Calculated properties

Within PBE+D3, a 2D slab of HgGeBr₅Cl (remark: doubtful: it includes the strain energy of another functional's geometry) is found to have an enthalpy of mixing from the two-dimensional end members HgGeCl₆ and HgGeBr₆ of the same structure type of -1.359 meV atom⁻¹.